Formula & Symmetry & System & Method & Remark & Result \\
\hline
NbZrF$_6$ & I4/mmm, #139 & - & MACE-MPA-0 (machine-learned potential) & - & G$_{Hill}$ 21.82 GPa; VRH-averaged elastic modulus E 59.83 GPa; elastic stiffness coefficient c$_{11}$ 192.9 GPa; elastic stiffness coefficient c$_{12}$ 19.72 GPa; elastic stiffness coefficient c$_{44}$ 4.06 GPa; highest Γ-point phonon frequency of the simulation cell 475.1 1/cm \\
Cd$_2$SrP$_2$ & P$\bar{3}$m1, #164 & - & DFT (PBEsol) & without LO-TO splitting & highest-frequency Γ mode without LO–TO splitting 257 1/cm \\
ReTiGe & P$\bar{6}$2m, #189 & - & DFT (PBE) & - & density of states within about 0.2 eV of the Fermi energy 0.237 states/eV per atom \\
Ni4SiGe3 & Pm & +3% biaxial strain in the (001) plane, other dimensions held & MACE-MPA-0 (machine-learned potential) & - & E$_{strained}$ − E$_{unstrained}$ 21.94 meV/atom; avg. in-plane stress (+ = tension) 8.124 GPa \\
AlScN$_2$ & P4/mmm, #123 & +0.8% (110) biaxial strain & DFT (PBE) & - & atomic volume 10.3 Å³ per atom \\
wurtzite SiGe & P63mc & +2.4% uniaxial strain along [11-20] & DFT (PBEsol) & - & lowest optical phonon frequency at Γ (imaginary shown as negative) 63.81 1/cm \\
Fe2CoNi & P4/mmm & -1% biaxial strain in the (001) plane & DFT (PBEsol) & - & net magnetization 1.95 μ_B/atom \\
In$_2$ZnSe$_4$ & Ama2, #40 & - & PBE+D3(BJ) & - & ΔH$_f$ -0.56 eV/atom \\